{"formula": "thallium monoselenide", "sg": "P6_3/mmc, hexagonal", "xc": "r2SCAN+rVV10", "net magnetic moment [μB/atom]": 0.00}
{"formula": "ScNbGe", "sg": "I4/mmm, tetragonal", "xc": "r²SCAN", "density [g/cm³]": 6.17, "energy above competing phases [meV/atom]": 20, "cohesive energy [eV/atom]": 5.48, "states at Fermi level [per eV per atom]": 0.75}
{"formula": "Ag2RhO2(AsO4)", "sg": "P-1, triclinic", "xc": "r²SCAN", "largest atomic moment [μB]": 0.66, "magnetisation [T]": 0.00, "lead of parallel spins over the best other order [meV per magnetic atom]": -12}
{"formula": "LiCoNi2N", "sg": "P4/mmm, tetragonal", "xc": "r²SCAN", "density [g/cm³]": 6.36, "energy above competing phases [meV/atom]": 73, "cohesive energy [eV/atom]": 4.19, "states at Fermi level [per eV per atom]": 0.55}